Crystal & Symmetry & Case & Method & net unpaired spin on all aluminum atoms combined [electrons] & net unpaired spin on all calcium atoms combined [electrons] & net unpaired spin on all germanium atoms combined [electrons] & net unpaired spin on all oxygen atoms combined [electrons] \\
\hline
alpha-aluminium oxide & R-3c, no. 167 & complex formed by Ca incorporated on the Al sublattice and Ge incorporated on the Al sublattice, defect charge +1, electron spin 1/2, point symmetry ~C1 & DFT-HSE06 & -0.02 & 0.01 & 0.00 & 1.00 \\